Relaxed structures from a DFT study of interstitial O near the interface of SiO2 on the polar faces of Al0.25Ga0.75N

They can include metastable forms and reference structures, such as a clean host or a free molecule. Learned potentials proposed many of the starting structures, and made any amorphous part.

A periodic cell (Al20Ga59H6N75O74Si33, charge +1, net moment 1 μB), relaxed in r2SCAN:
267
Lattice="11.4786 0 0 -0.4415 11.4701 0 0.8757 -0.6175 24.9292" pbc="T T T"
N 2.305 8.818 0.431
N 8.5 7.153 0.471
N 4.634 11.041 0.554
N 9.411 4.133 0.662
N 6.255 4.873 0.722
N 3.303 5.701 0.712
N 0.165 6.43 0.689
N 5.432 7.916 0.658
N 1.888 0.402 0.843
N 7.237 1.882 0.841
N 1.039 3.374 0.818
N 10.758 9.546 0.82
N 7.793 10.305 0.823
N 10.382 1.113 0.904
N 4.148 2.673 0.922
Ga 8.044 5.385 1.226
Ga 1.924 7.018 1.231
Ga 10.293 7.698 1.2
Ga 4.105 9.283 1.178
Al 1.054 10.055 1.243
Ga 6.8 0.063 1.317
Ga 3.755 0.824 1.268
Ga 11.159 4.679 1.302
Al 5.042 6.158 1.332
Ga 7.229 8.498 1.277
Al 0.599 1.637 1.427
Ga 9.024 2.37 1.378
Ga 2.794 3.942 1.376
Al 9.492 10.839 1.41
Ga 5.926 3.148 1.465
N 8.053 5.436 3.222
N 5.03 6.203 3.245
N 10.277 7.716 3.187
N 7.167 8.472 3.236
N 4.12 9.212 3.191
N 1.105 9.977 3.169
N 6.786 0.074 3.276
N 3.739 0.833 3.252
N 0.636 1.636 3.296
N 8.988 2.392 3.327
N 2.822 3.967 3.325
N 11.18 4.676 3.255
N 1.986 6.996 3.259
N 9.454 10.785 3.288
N 5.928 3.189 3.382
Ga 1.96 0.322 3.845
Al 3.293 5.713 3.771
Ga 0.147 6.47 3.822
Al 5.434 7.979 3.829
Al 2.394 8.772 3.831
Ga 10.789 9.496 3.837
Ga 10.335 1.112 3.905
Ga 7.227 1.855 3.94
Ga 4.146 2.623 3.895
Ga 1.036 3.424 3.907
Ga 9.405 4.194 3.9
Al 6.343 4.955 3.881
Ga 8.52 7.213 3.868
Ga 7.672 10.264 3.889
Ga 4.588 11.006 3.888
O 3.269 5.712 5.637
N 1.95 0.343 5.797
N 10.333 1.11 5.844
N 4.148 2.628 5.84
N 1.009 3.456 5.849
N 6.347 4.953 5.785
N 0.199 6.454 5.813
N 8.528 7.241 5.828
N 5.409 8.011 5.758
N 2.412 8.736 5.767
N 10.781 9.512 5.792
N 7.211 1.827 5.881
N 9.47 4.209 5.853
N 7.633 10.305 5.853
N 4.612 10.988 5.863
Al 1.967 6.957 6.179
Ga 8.998 2.393 6.442
Ga 2.782 3.821 6.444
Al 11.202 4.712 6.447
Ga 10.305 7.756 6.448
Al 4.137 9.245 6.445
Ga 1.05 10.04 6.439
Ga 9.439 10.782 6.442
Al 6.776 0.079 6.47
Ga 3.715 0.81 6.462
Ga 0.619 1.614 6.462
Ga 5.927 3.165 6.475
Ga 8.122 5.454 6.505
Ga 5.171 6.268 6.52
Ga 7.194 8.518 6.487
N 2.382 6.56 7.937
N 2.864 3.797 8.343
N 11.2 4.705 8.333
N 6.768 0.108 8.367
N 3.69 0.85 8.417
N 0.649 1.628 8.403
N 8.992 2.388 8.361
N 5.897 3.213 8.427
N 10.173 7.834 8.39
N 7.096 8.508 8.448
N 4.155 9.225 8.358
N 1.015 10.202 8.396
N 9.435 10.79 8.377
N 8.087 5.441 8.456
N 5.201 6.221 8.468
Al 4.173 2.601 8.943
N 1.643 7.223 8.872
Ga 10.32 1.114 8.98
Ga 7.235 1.897 9.027
Ga 1.044 3.424 9.049
Ga 9.439 4.148 9.03
Ga 3.518 5.466 9.021
Ga 2.363 9.026 9.018
Ga 7.665 10.294 9.009
Ga 4.588 11.04 9.045
Al 1.95 0.437 9.063
Al 6.41 4.916 9.145
Ga 11.317 6.483 9.06
Ga 8.447 7.268 9.116
Ga 10.762 9.57 9.101
Al 5.407 8.015 9.169
N 4.102 2.736 10.767
Al 1.864 6.994 10.831
N 10.312 1.134 10.88
N 9.443 4.111 10.936
N 3.227 5.726 10.911
N 11.552 6.506 10.95
N 2.366 8.789 10.909
N 7.698 10.302 10.922
N 2 0.429 11.009
N 7.267 1.926 10.973
N 1.004 3.34 10.984
N 4.546 11.042 11.027
N 6.327 4.936 11.093
N 8.51 7.26 11.051
N 5.328 8.095 11.145
N 10.832 9.598 11.1
Ga 6.805 0.126 11.531
Ga 3.818 1.025 11.549
Al 0.558 1.567 11.574
Al 9.031 2.38 11.568
Ga 5.829 3.09 11.587
Ga 2.764 3.929 11.639
Ga 11.201 4.687 11.578
Ga 9.435 10.849 11.566
Ga 8.169 5.42 11.675
Ga 7.203 8.555 11.7
Al 3.942 9.371 11.715
Ga 1.176 10.102 11.662
Ga 4.958 6.226 11.792
Ga 10.304 7.768 11.812
O 5.054 1.974 13.026
O 11.723 0.953 13.182
H 2.853 3.865 13.154
O 2.671 9.833 13.157
O 6.957 -0.029 13.301
O 9.325 2.138 13.256
O 11.399 5.073 13.323
H 10.412 7.92 13.327
O 8.705 5.261 13.383
O 7.499 8.935 13.464
O 4.95 6.035 13.609
O 9.095 11.04 13.727
Si 10.308 1.085 13.971
Si 7.501 10.43 14.052
Si 10.081 5.215 14.223
Si 5.184 2.279 14.646
O 3.26 7.717 14.607
Si 3.009 9.3 14.71
O 6.374 3.408 14.759
O 4.427 10.025 14.917
Si 4.112 6.37 14.953
O 3.706 2.733 15.119
O 2.972 5.244 15.249
O 10.101 6.536 15.195
O 10.109 3.98 15.258
O 10.63 1.447 15.507
O 5.58 1.02 15.562
O 6.935 10.512 15.574
O 1.131 3.248 15.694
Si 2.668 3.758 15.822
O 7.75 5.58 15.892
O 1.904 9.574 15.854
Si 5.379 10.926 15.866
Si 11.05 2.947 16.036
Si 7.11 4.068 16.065
O 5.031 6.596 16.311
Si 8.944 6.661 16.3
O 8.639 8.262 16.527
O 10.919 9.662 16.648
O 8.104 2.993 16.755
O 5.897 4.277 17.125
Si 0.963 9.401 17.181
O 2.973 3.77 17.388
Si 9.474 9.391 17.359
O 4.885 10.573 17.352
O 10.601 3.047 17.6
Si 5.568 5.776 17.645
O 8.609 10.738 17.644
O 9.454 6.17 17.758
O 1.068 7.932 17.907
Si 9.041 2.957 18.092
O 1.419 10.535 18.268
O 6.899 6.284 18.478
Si 3.12 4.609 18.739
O 4.366 5.65 18.708
Si 5.363 -0.457 18.906
O 8.863 1.582 18.898
Si 8.402 5.776 18.927
O 9.892 8.912 18.856
Si 8.463 0.029 18.975
O 1.811 5.533 18.961
O 4.474 0.891 19.111
O 8.545 4.162 19.075
O 6.889 -0.076 19.182
Si 1.367 7.058 19.265
Si 1.676 -0.367 19.789
O 3.39 3.44 19.812
O 4.435 9.722 19.779
O 2.092 1.183 19.986
O 2.582 7.809 20.022
Si 3.577 1.86 20.074
Si 9.952 9.836 20.198
O 11.183 10.874 20.223
O 8.876 6.496 20.292
O 11.559 6.873 20.254
O 8.647 10.768 20.283
Si 3.259 9.104 20.709
O 2.146 10.271 20.836
Si 10.175 7.114 21.041
O 10.04 8.704 21.331
O 4.344 1.896 21.496
O 5.804 -0.266 22.045
O 3.652 8.655 22.233
Si 5.26 1.144 22.565
O 10.116 6.436 22.55
O 6.16 8.616 23.122
O 5.357 4.159 23.228
O 1.559 7.295 23.226
O 11.498 4.246 23.269
O 2.759 4.681 23.34
O 6.46 1.914 23.353
O 10.201 1.889 23.363
O 8.795 4.089 23.36
O 7.405 6.225 23.374
O 8.219 -0.583 23.547
O 1.561 0.864 23.473
O 4.688 6.589 23.521
Si 2.703 8.363 23.528
Ga 6.034 10.355 23.477
Ga 1.193 5.557 23.648
O 8.733 8.301 23.564
O 10.354 10.321 23.603
O 4.149 0.619 23.712
Ga 7.035 3.694 23.692
Si 8.964 6.714 23.654
O 1.999 9.839 23.675
Ga 11.293 0.568 23.843
Si 10.22 3.435 23.77
Si 4.213 5.057 23.828
Si 6.162 7.218 23.804
Si 2.728 -0.073 24.007
Si 8.878 9.832 23.975
H 8.079 1.235 24.744
H 1.938 2.742 24.72
H 11.574 9.025 24.728
H 5.128 2.098 24.837

A periodic cell (Al20Ga59H6N75O74Si33, charge +2, net moment 2 μB), relaxed in r2SCAN:
267
Lattice="11.4786 0 0 -0.4415 11.4701 0 0.8757 -0.6175 24.9292" pbc="T T T"
N 8.459 7.173 0.446
N 2.292 8.841 0.432
N 4.612 11.061 0.579
N 9.378 4.148 0.667
N 6.231 4.891 0.743
N 3.289 5.707 0.722
N 0.141 6.454 0.725
N 5.402 7.924 0.677
N 1.037 3.383 0.834
N 10.746 9.595 0.79
N 7.77 10.319 0.823
N 1.872 0.411 0.859
N 10.36 1.141 0.911
N 7.213 1.9 0.859
N 4.123 2.697 0.961
Ga 10.236 7.76 1.103
Ga 8.02 5.408 1.225
Ga 1.936 7.044 1.196
Ga 4.087 9.303 1.195
Ga 6.781 0.08 1.325
Ga 3.735 0.843 1.286
Ga 11.135 4.664 1.263
Ga 7.197 8.517 1.274
Al 1.041 10.066 1.253
Al 0.583 1.645 1.436
Ga 8.999 2.387 1.39
Ga 2.778 3.97 1.424
Al 5.016 6.171 1.361
Al 9.466 10.866 1.403
Ga 5.905 3.167 1.486
N 10.188 7.794 3.08
N 11.169 4.677 3.245
N 8.036 5.454 3.237
N 1.97 7.007 3.238
N 7.129 8.495 3.239
N 4.089 9.224 3.219
N 1.087 9.971 3.188
N 6.764 0.093 3.288
N 3.718 0.851 3.278
N 0.623 1.639 3.309
N 8.97 2.417 3.345
N 4.996 6.215 3.288
N 9.424 10.815 3.286
N 5.907 3.206 3.408
N 2.805 3.999 3.387
Ga 0.096 6.533 3.463
Al 3.26 5.746 3.847
Ga 8.484 7.241 3.85
Al 5.408 7.996 3.848
Ga 10.756 9.525 3.821
Ga 1.946 0.317 3.86
Ga 10.316 1.132 3.909
Ga 4.13 2.638 3.927
Ga 1.024 3.423 3.927
Ga 9.395 4.217 3.908
Al 6.326 4.97 3.905
Al 2.37 8.759 3.865
Ga 7.648 10.282 3.891
Ga 4.569 11.02 3.899
Ga 7.209 1.871 3.952
N 11.271 6.805 5.436
N 1.962 0.284 5.816
N 6.357 4.956 5.813
O 3.322 5.748 5.79
N 8.439 7.269 5.827
N 5.383 8.015 5.782
N 2.42 8.696 5.814
N 10.752 9.589 5.787
N 10.32 1.133 5.854
N 7.196 1.836 5.896
N 4.142 2.633 5.877
N 1.038 3.33 5.873
N 9.478 4.212 5.874
N 7.614 10.318 5.863
N 4.608 11.001 5.878
N 0.601 6.067 6.091
Al 6.765 0.091 6.489
Ga 3.711 0.809 6.488
Ga 0.633 1.518 6.487
Ga 8.969 2.385 6.465
Ga 5.921 3.171 6.505
Ga 2.779 3.8 6.503
Ga 8.125 5.462 6.527
Al 2.188 6.995 6.536
Ga 10.075 7.965 6.507
Ga 7.132 8.545 6.507
Al 4.149 9.274 6.47
Ga 1.053 9.997 6.475
Ga 9.405 10.836 6.453
Al 11.197 4.423 6.57
Ga 5.191 6.263 6.563
N 6.776 0.099 8.385
N 3.689 0.875 8.438
N 0.673 1.546 8.429
N 8.994 2.37 8.382
N 2.836 3.911 8.399
N 11.205 4.61 8.401
N 2.013 6.946 8.367
N 10.303 7.76 8.392
N 4.196 9.226 8.38
N 1.09 10.069 8.434
N 9.456 10.754 8.387
N 5.887 3.218 8.452
N 8.063 5.433 8.474
N 5.091 6.233 8.511
N 7.148 8.475 8.468
Ga 0.154 6.44 8.935
Ga 10.324 1.085 9.006
Al 4.15 2.652 8.971
Ga 2.411 8.765 8.986
Ga 7.678 10.28 9.029
Al 1.985 0.346 9.086
Ga 7.227 1.892 9.051
Ga 1.063 3.341 9.102
Ga 9.418 4.138 9.067
Ga 3.32 5.654 9.106
Ga 8.527 7.228 9.131
Ga 10.802 9.542 9.119
Ga 4.583 11.041 9.059
Al 6.355 4.928 9.167
Al 5.442 8.014 9.19
N 4.105 2.721 10.796
N 0.176 6.477 10.849
N 10.321 1.105 10.9
N 2.38 8.669 10.901
N 7.719 10.28 10.937
N 2.021 0.378 11.024
N 7.274 1.905 10.993
N 1.018 3.288 11.024
N 9.449 4.087 10.96
N 4.552 11.015 11.035
N 6.339 4.922 11.111
N 3.224 5.704 11.055
N 8.56 7.235 11.057
N 10.852 9.574 11.1
Al 1.889 6.937 11.249
N 5.361 8.07 11.162
Ga 6.816 0.1 11.547
Ga 11.215 4.662 11.543
Ga 3.835 0.999 11.57
Al 0.571 1.513 11.6
Al 9.041 2.351 11.593
Ga 5.84 3.07 11.611
Ga 9.452 10.822 11.6
Ga 2.775 3.87 11.703
Ga 8.182 5.4 11.693
Ga 7.24 8.533 11.711
Al 3.963 9.334 11.699
Ga 1.206 10.05 11.651
Ga 5.003 6.206 11.839
Ga 10.357 7.73 11.76
O 5.072 1.945 13.038
O 2.663 9.79 13.121
O 11.728 0.895 13.2
H 2.826 3.761 13.215
O 6.964 -0.084 13.31
O 9.338 2.103 13.274
O 11.429 5.17 13.262
H 10.581 7.84 13.27
O 8.736 5.255 13.389
O 7.543 8.892 13.474
O 5.009 6.008 13.647
O 9.103 11.008 13.751
Si 10.319 1.053 13.997
Si 7.511 10.384 14.072
Si 10.125 5.241 14.207
O 3.277 7.694 14.538
Si 5.217 2.264 14.658
O 6.402 3.401 14.741
Si 3.009 9.277 14.69
O 4.41 10.029 14.896
Si 4.135 6.361 14.962
O 3.746 2.724 15.141
O 10.189 3.983 15.206
O 2.992 5.234 15.242
O 10.128 6.552 15.186
O 10.65 1.441 15.522
O 5.622 1.005 15.566
O 6.922 10.455 15.584
O 1.171 3.222 15.688
Si 2.7 3.748 15.831
O 1.907 9.529 15.833
O 7.765 5.601 15.864
Si 5.373 10.903 15.866
Si 11.086 2.945 16.029
Si 7.128 4.089 16.041
O 5.022 6.625 16.327
Si 8.958 6.675 16.284
O 8.652 8.274 16.505
O 10.933 9.661 16.636
O 8.137 3.028 16.727
O 5.907 4.299 17.091
Si 0.971 9.388 17.172
Si 9.486 9.398 17.344
O 4.854 10.56 17.346
O 2.991 3.778 17.395
O 10.621 3.073 17.584
Si 5.577 5.787 17.646
O 8.63 10.753 17.619
O 9.464 6.18 17.741
O 1.067 7.924 17.903
Si 9.06 2.977 18.074
O 1.441 10.527 18.247
O 6.911 6.293 18.465
Si 3.133 4.614 18.749
O 4.384 5.649 18.717
O 9.891 8.915 18.843
Si 5.367 -0.457 18.899
Si 8.474 0.042 18.946
O 8.868 1.596 18.866
Si 8.414 5.786 18.913
O 1.821 5.534 18.968
O 6.9 -0.081 19.141
O 4.492 0.897 19.122
O 8.561 4.174 19.064
Si 1.372 7.058 19.265
Si 1.685 -0.366 19.765
O 3.399 3.445 19.819
O 4.45 9.727 19.786
O 2.097 1.186 19.962
O 2.589 7.814 20.014
Si 3.581 1.863 20.073
Si 9.955 9.848 20.179
O 11.191 10.879 20.193
O 8.881 6.511 20.278
O 11.567 6.879 20.262
O 8.655 10.786 20.261
Si 3.262 9.11 20.7
O 2.149 10.278 20.822
Si 10.175 7.131 21.031
O 10.043 8.722 21.32
O 4.321 1.903 21.511
O 5.775 -0.25 22.064
O 3.638 8.655 22.229
O 10.092 6.454 22.544
Si 5.24 1.164 22.582
O 5.334 4.166 23.229
O 6.12 8.637 23.162
O 11.474 4.271 23.3
O 1.536 7.317 23.253
O 6.442 1.927 23.377
O 10.177 1.912 23.362
O 8.766 4.115 23.371
O 2.733 4.686 23.363
O 7.366 6.246 23.369
O 1.544 0.889 23.501
O 4.654 6.597 23.537
O 8.704 8.326 23.546
Si 2.691 8.386 23.523
Ga 6.008 10.379 23.495
O 8.191 -0.556 23.562
Ga 1.177 5.577 23.647
Si 8.925 6.736 23.629
O 10.327 10.348 23.606
O 4.135 0.651 23.744
Ga 7.01 3.706 23.7
O 1.997 9.865 23.667
Ga 11.272 0.594 23.843
Si 10.188 3.455 23.773
Si 4.193 5.06 23.834
Si 6.125 7.229 23.819
Si 2.716 -0.052 24.019
Si 8.851 9.853 23.97
H 1.966 2.74 24.737
H 11.578 9.12 24.702
H 8.05 1.257 24.761
H 5.087 2.127 24.874

A periodic cell (Al20Ga59H6N75O74Si33), relaxed in r2SCAN:
267
Lattice="11.4786 0 0 -0.4415 11.4701 0 0.8757 -0.6175 24.9292" pbc="T T T"
N 2.284 8.836 0.432
N 8.468 7.168 0.467
N 4.606 11.057 0.589
N 9.381 4.143 0.665
N 3.275 5.705 0.729
N 0.139 6.437 0.691
N 5.4 7.917 0.692
N 1.032 3.378 0.843
N 6.224 4.889 0.756
N 10.745 9.573 0.81
N 7.769 10.313 0.828
N 1.867 0.402 0.857
N 10.357 1.124 0.914
N 7.207 1.895 0.862
N 4.112 2.695 0.973
Ga 10.266 7.722 1.187
Ga 4.076 9.292 1.214
Ga 6.78 0.074 1.345
Ga 3.726 0.842 1.311
Ga 11.137 4.677 1.31
Ga 8.022 5.401 1.251
Ga 1.9 7.034 1.253
Ga 7.203 8.505 1.302
Al 1.037 10.056 1.278
Ga 8.998 2.382 1.398
Al 4.997 6.164 1.391
Al 9.47 10.846 1.425
Al 0.578 1.641 1.45
Ga 5.898 3.161 1.502
Ga 2.766 3.974 1.457
N 10.231 7.746 3.136
N 11.152 4.641 3.242
N 8.028 5.445 3.241
N 1.95 7.029 3.23
N 4.093 9.225 3.223
N 1.088 9.974 3.198
N 6.762 0.081 3.296
N 3.712 0.852 3.29
N 0.614 1.618 3.31
N 8.959 2.387 3.338
N 4.971 6.21 3.305
N 7.135 8.479 3.251
N 9.427 10.786 3.298
N 5.9 3.2 3.418
N 2.792 4.003 3.407
Ga 0.106 6.45 3.806
Ga 10.763 9.484 3.847
Ga 1.934 0.313 3.878
Ga 10.311 1.109 3.922
Ga 4.115 2.649 3.947
Ga 9.387 4.192 3.927
Al 6.316 4.971 3.917
Al 3.203 5.763 3.917
Ga 8.512 7.225 3.886
Al 5.408 7.986 3.862
Al 2.367 8.754 3.874
Ga 7.649 10.265 3.907
Ga 4.564 11.019 3.912
Ga 7.203 1.863 3.965
Ga 1.004 3.414 3.956
N 11.014 6.407 5.647
N 1.953 0.281 5.827
N 6.373 4.95 5.816
O 3.457 5.754 5.831
N 1 5.929 5.75
N 8.431 7.27 5.846
N 5.394 8.03 5.789
N 2.446 8.728 5.818
N 10.768 9.536 5.807
N 10.299 1.078 5.86
N 7.174 1.823 5.904
N 4.112 2.656 5.892
N 0.981 3.274 5.877
N 9.432 4.121 5.868
N 7.61 10.312 5.873
N 4.603 11.015 5.886
Al 11.222 4.658 6.395
Al 6.763 0.088 6.489
Ga 3.695 0.83 6.479
Ga 0.6 1.519 6.481
Ga 8.97 2.36 6.46
Ga 5.908 3.179 6.492
Ga 2.703 3.856 6.467
Ga 8.157 5.444 6.497
Al 2.18 6.997 6.502
Ga 10.178 7.831 6.493
Ga 7.15 8.533 6.507
Al 4.157 9.283 6.467
Ga 1.058 9.991 6.467
Ga 9.417 10.778 6.452
Ga 5.211 6.264 6.554
N 11.204 4.668 8.306
N 6.775 0.11 8.39
N 3.683 0.89 8.439
N 0.659 1.557 8.432
N 8.989 2.375 8.385
N 5.882 3.231 8.449
N 2.826 3.932 8.377
N 2.012 6.985 8.366
N 10.293 7.791 8.43
N 4.204 9.245 8.384
N 1.086 10.089 8.437
N 9.45 10.763 8.395
N 8.064 5.447 8.463
N 5.101 6.25 8.514
N 7.145 8.487 8.478
Al 4.135 2.677 8.941
Ga 0.149 6.461 8.896
Ga 10.317 1.097 8.989
Ga 7.225 1.909 9.033
Ga 1.029 3.388 9.022
Ga 9.446 4.164 9.001
Ga 2.413 8.788 8.962
Ga 7.673 10.286 9.019
Ga 4.579 11.057 9.044
Al 1.972 0.367 9.065
Al 6.362 4.944 9.144
Ga 3.317 5.674 9.061
Ga 8.532 7.24 9.114
Ga 10.796 9.548 9.101
Al 5.445 8.024 9.18
N 4.1 2.736 10.777
N 0.179 6.491 10.833
N 10.314 1.12 10.893
N 9.454 4.106 10.92
N 2.382 8.697 10.89
N 7.711 10.294 10.937
N 2.012 0.395 11.015
N 7.27 1.92 10.986
N 1.009 3.312 10.971
N 3.229 5.72 11.031
N 4.55 11.032 11.032
N 6.338 4.935 11.101
N 8.556 7.246 11.056
N 10.85 9.589 11.099
Al 1.896 6.955 11.177
N 5.361 8.085 11.166
Ga 6.812 0.119 11.535
Ga 3.822 1.013 11.527
Ga 11.217 4.681 11.503
Al 0.566 1.546 11.566
Al 9.039 2.377 11.562
Ga 5.835 3.087 11.582
Ga 1.198 10.063 11.613
Ga 9.45 10.836 11.559
Ga 2.759 3.889 11.658
Ga 8.187 5.407 11.661
Ga 10.362 7.737 11.734
Ga 7.243 8.543 11.704
Al 3.964 9.349 11.685
Ga 5 6.216 11.814
O 5.073 1.972 13.031
O 2.686 9.787 13.128
O 11.731 0.969 13.189
H 2.797 3.771 13.176
O 11.404 5.147 13.245
H 10.582 7.836 13.247
O 6.959 -0.061 13.306
O 9.321 2.14 13.257
O 8.709 5.246 13.377
O 7.548 8.918 13.473
O 5.004 6.025 13.637
O 9.105 11.043 13.748
Si 10.311 1.092 13.967
Si 7.52 10.414 14.055
Si 10.103 5.239 14.181
Si 5.214 2.272 14.643
O 3.28 7.7 14.584
Si 3.019 9.284 14.689
O 6.396 3.409 14.755
O 4.421 10.029 14.919
Si 4.143 6.364 14.958
O 3.744 2.725 15.143
O 10.177 4.008 15.219
O 2.999 5.238 15.243
O 10.11 6.557 15.163
O 10.636 1.463 15.505
O 5.615 1.016 15.564
O 6.94 10.484 15.576
O 1.167 3.237 15.686
Si 2.699 3.753 15.823
O 1.909 9.543 15.832
O 7.761 5.599 15.876
Si 5.39 10.917 15.864
Si 11.08 2.959 16.017
Si 7.13 4.084 16.049
O 5.039 6.608 16.327
Si 8.959 6.674 16.276
O 8.652 8.272 16.513
O 10.934 9.664 16.643
O 8.141 3.02 16.731
O 5.922 4.287 17.118
Si 0.977 9.393 17.17
Si 9.486 9.398 17.349
O 2.988 3.785 17.39
O 4.895 10.57 17.353
O 10.628 3.073 17.58
O 8.627 10.751 17.629
Si 5.588 5.781 17.65
O 9.473 6.179 17.733
O 1.071 7.929 17.907
Si 9.069 2.976 18.073
O 1.449 10.533 18.243
O 6.921 6.294 18.471
Si 3.138 4.615 18.747
O 4.391 5.649 18.718
O 9.891 8.915 18.847
Si 5.381 -0.456 18.909
O 8.881 1.596 18.87
Si 8.428 5.79 18.912
Si 8.483 0.043 18.96
O 1.829 5.54 18.969
O 4.496 0.894 19.113
O 8.572 4.176 19.059
O 6.91 -0.071 19.171
Si 1.378 7.063 19.273
Si 1.698 -0.366 19.765
O 3.408 3.441 19.811
O 4.459 9.724 19.787
O 2.107 1.187 19.958
O 2.598 7.821 20.009
Si 3.593 1.86 20.076
Si 9.967 9.844 20.187
O 11.202 10.875 20.184
O 8.896 6.513 20.272
O 11.571 6.877 20.263
O 8.671 10.788 20.269
Si 3.275 9.108 20.716
O 2.163 10.28 20.816
Si 10.183 7.124 21.05
O 10.06 8.718 21.321
O 4.344 1.896 21.501
O 5.767 -0.266 22.087
O 3.646 8.647 22.234
Si 5.243 1.156 22.598
O 10.085 6.449 22.551
O 5.33 4.157 23.247
O 1.549 7.306 23.226
O 6.126 8.627 23.173
O 11.462 4.274 23.267
O 2.738 4.685 23.345
O 6.448 1.922 23.374
O 10.189 1.909 23.357
O 8.761 4.096 23.367
O 7.375 6.245 23.387
O 1.539 0.872 23.487
O 4.663 6.587 23.54
O 8.716 8.324 23.544
Si 2.692 8.376 23.539
Ga 6 10.367 23.529
O 8.186 -0.569 23.558
O 2.005 9.863 23.645
O 10.32 10.347 23.592
O 4.12 0.665 23.74
Ga 7.007 3.707 23.733
Ga 1.177 5.566 23.669
Si 8.933 6.736 23.661
Si 10.192 3.452 23.779
Si 6.128 7.221 23.843
Ga 11.27 0.587 23.865
Si 4.187 5.055 23.856
Si 2.71 -0.059 24.026
Si 8.851 9.85 23.983
H 1.966 2.746 24.748
H 11.576 9.07 24.72
H 8.038 1.251 24.766
H 5.061 2.131 24.888
